{"formula": "SiF2 adsorbed on α-cristobalite SiO2(101) with 2.4 OSiMe3 and 2.4 OH per nm²", "case": "coverage 0.61 per nm², intact", "xc": "r2SCAN+rVV10", "remark": "distant slab atoms move, so it may depend on the cell's size; one of several forms of this termination; at best metastable, as a reacted form is lower in r2SCAN+rVV10", "adsorption-induced deformation energy of the surface [eV]": 0.24, "distortion energy of the adsorbate, E_dist,ads [eV]": 0.04, "interaction energy (E_int) of the distorted fragments, adsorbate and surface [eV]": -1.01, "ΔEc,nl on adsorption (nonlocal dispersion term) [eV]": -0.26, "adsorption-induced change in zero-point energy [eV]": 0.04, "highest adsorbate harmonic frequency [1/cm]": 795}
{"formula": "aqueous cleavage of the B-O bond of B(OH)2-OPO(OH)2 (a cluster model of borophosphosilicate glass) by water (helped by H3PO4)", "case": "3 further explicit waters, etchant at 1 mol/L, associative path", "xc": "r2SCAN-D4/SMD//B3LYP-D4", "remark": "this method missed its lab check; in ωB97M-V/SMD it lies below a neighboring minimum, so is no barrier from that side", "G_rel of the 2nd TS (H transfer, 25 °C, reference: reactants at infinite separation) [kJ/mol]": -17.3}
{"formula": "amorphous InGaZnO4 (cooled at 270 K/ps)", "case": "In atom (bonded to 6 O; 3.75 Å from the defect) at an O vacancy (charge 0; the missing O was bonded to 2 In and 1 Ga; nearest metals In at 1.7 Å, In at 2.1 Å, Ga at 2.4 Å, Ga at 3.1 Å and Ga at 3.4 Å)", "xc": "HSE06 on r2SCAN geometries", "remark": "such values missed their lab check, which had only other elements; a learned potential made the glass; the structure isn't a minimum in HSE06", "quadrupole coupling constant C_Q of ¹¹⁵In [MHz]": 118}
{"formula": "orthorhombic (Pca2_1) Hf0.5Zr0.5O2(111) ferroelectric capacitor with Ru(0001) electrodes at zero bias", "case": "6 cation planes thick, ordered alloy, hcp Ru strained to fit the film, abrupt single-domain model, polarization counted from cubic fluorite, polarized from bottom to top, with one added O atom just under cation plane 2 from the bottom (by its place in the cubic fluorite), one per 45 Å², neutral cell, planes counted from the interface that the polarization points away from", "xc": "r2SCAN+rVV10", "remark": "not checked against measurements; the defect is spread over several sites", "band shift due to the defect at cation plane 1, relative to EF [eV]": 0.30, "band shift due to the defect at cation plane 2, relative to EF [eV]": 0.37, "band shift due to the defect at cation plane 3, relative to EF [eV]": 0.42, "band shift due to the defect at cation plane 4, relative to EF [eV]": 0.28, "band shift due to the defect at cation plane 5, relative to EF [eV]": 0.16, "band shift due to the defect at cation plane 6, relative to EF [eV]": 0.04}
{"formula": "gas-phase reaction Rh(EtCp)(chd) → Rh(chd) + EtCp", "case": "chd: 1,3-cyclohexadiene", "xc": "RPBE//PBE0-D3(BJ)", "remark": "not checked against measurements; a structure keeps a stray imaginary mode", "ΔrH(298 K) [kJ/mol]": 358.4}
{"formula": "surface-fluorinated α-Al2O3(0001), 15.3 F nm⁻²", "case": "reaction Al(en)* + 3 F* → Al vacancy + AlF3(en)(g) (en = ethylenediamine) at a top Al atom (originally bonded to 3 O and 3 F), 1.37 nm² cell", "xc": "ωB97M-V//r2SCAN+rVV10", "remark": "not checked against measurements", "desorption energy of the volatile etch product [eV]": 3.24}
{"formula": "bare cubic TaN(100), distorted", "case": "F atom (in CF2; bonded to C; one of 2 alike) of reacted CF4 (split into CF2 (on Ta) and 2 × F (on Ta)), coverage 0.65 per nm²", "xc": "PBEsol ΔSCF on r2SCAN+rVV10 geometries", "remark": "its lab check passed, but had no case like this; the thin slab distorts; the surface is metastable, as it has a lower form; the slab is probably too thin, so it may be 0.4 eV off; other products may be lower", "F 1s BE (vs. EF, one-point calibration to experiment) [eV]": 686.80}
{"formula": "slab model of the orthorhombic Pca21 ZrO2 (010) surface (free-standing, 6 cation layers)", "case": "polar axis c, bare", "xc": "r2SCAN on r2SCAN+rVV10 geometries", "remark": "not checked against measurements", "surface energy σ (mean of both faces) [J/m²]": 1.86, "E_rel (reference: bulk monoclinic P21/c) [meV per cation]": 569.4, "energy of the parent bulk crystal relative to the bulk monoclinic (P21/c) phase [meV per cation]": 50.0, "absolute electrostatic potential energy difference between the vacuum regions on either side of the slab [eV]": 0.00}